r²SCAN run on Pt2As (P63/mmc) finished: Fermi-level density of states = 0.31 per eV per atom
r²SCAN run on Sc2SiAs (Cmcm) finished: main component Vzz of the EFG tensor at Si = -3.20 ×10²¹ V/m², electric field gradient asymmetry η at the silicon nucleus = 0.18, main component Vzz of the EFG tensor at As = -3.14 ×10²¹ V/m², electric field gradient asymmetry η at the arsenic nucleus = 0.09, As NQCC (absolute value) = 23.6 MHz, maximum arsenic nuclear quadrupole resonance (NQR) frequency = 11.8 MHz
r²SCAN run on iron disilicide (C2/m) finished: Bader partial charge averaged over Fe sites = -0.60 e, Bader partial charge averaged over Si sites = 0.30 e
r²SCAN run on Cs2AgClF8 (Immm) finished: energy above hull (E_hull) = 11 meV/atom, cohesive energy = 2.78 eV per atom, mass density = 4.23 g/cm³